First-principles data

According to DFT (r2SCAN), Ag2CaS4Ti in I-42m has a nearest neighbours (Ti–S) of 2.27 Å, a nearest neighbours (Ag–S) of 2.55 Å and a nearest neighbours (Ca–S) of 2.74 Å.
According to DFT (r2SCAN), CaIr3Zr2 in P4/mmm has a nearest neighbours (Zr–Ir) of 2.73 Å and a nearest neighbours (Ca–Ir) of 3.13 Å.
At the DFT (r2SCAN) level, Ga3La2Mg6 in P-62m shows a nearest neighbours (Mg–Ga) of 2.69 Å and a nearest neighbours (La–Mg) of 3.39 Å.
According to DFT (r2SCAN), F6HgKPd in C2 has a nearest neighbours (Pd–F) of 1.96 Å, a nearest neighbours (Hg–F) of 2.22 Å and a nearest neighbours (K–F) of 2.64 Å.
At the r2SCAN+rVV10 level, GdPS3Se in P-1 shows a nearest neighbours (P–S) of 2.00 Å, a nearest neighbours (P–Se) of 2.22 Å and a nearest neighbours (Gd–S) of 2.74 Å.
At the r2SCAN+U level, Ca2CuF8Sr in P-1 shows a nearest neighbours (Cu–F) of 1.89 Å, a nearest neighbours (Ca–F) of 2.24 Å and a nearest neighbours (Sr–F) of 2.38 Å.
According to DFT (r2SCAN), Ag4AuO4 in I4/m has a nearest neighbours (Au–O) of 2.02 Å and a nearest neighbours (Ag–O) of 2.23 Å.
At the DFT (r2SCAN) level, Sc6CoGa2 in P-62m shows a nearest neighbours (Sc–Co) of 2.60 Å and a nearest neighbours (Sc–Ga) of 2.96 Å.
At the r2SCAN+rVV10 level, AgCl8CsIn2 in R-3 shows a nearest neighbours (In–Cl) of 2.38 Å, a nearest neighbours (Ag–Cl) of 2.73 Å and a nearest neighbours (Cs–Cl) of 3.67 Å.
At the DFT (r2SCAN) level, SrCaPt in Pnma shows a nearest neighbours (Ca–Pt) of 2.96 Å and a nearest neighbours (Sr–Pt) of 3.34 Å.
According to DFT (r2SCAN), Pd3SbSr2 in R-3m has a nearest neighbours (Pd–Sb) of 2.80 Å and a nearest neighbours (Sr–Pd) of 3.27 Å.
At the r2SCAN+rVV10 level, AsLa4Se2Te in P2/m shows a nearest neighbours (La–Se) of 3.00 Å, a nearest neighbours (La–As) of 3.05 Å and a nearest neighbours (La–Te) of 3.20 Å.
According to r2SCAN+rVV10, B6H10 in Cmc21 has a nearest neighbours (B–H) of 1.18 Å.
According to DFT (r2SCAN), F8Na2PuTh in I-4m2 has a nearest neighbours (Th–F) of 2.35 Å, a nearest neighbours (Na–F) of 2.46 Å and a nearest neighbours (Pu–F) of 2.48 Å.
According to DFT (r2SCAN), Ca3La4 in I4/mmm has a nearest neighbours (La–La) of 3.68 Å and a nearest neighbours (Ca–Ca) of 3.82 Å.
At the r2SCAN+U level, AsLiNiO4 in Imma shows a nearest neighbours (As–O) of 1.69 Å, a nearest neighbours (Li–O) of 2.06 Å and a nearest neighbours (Ni–O) of 2.06 Å.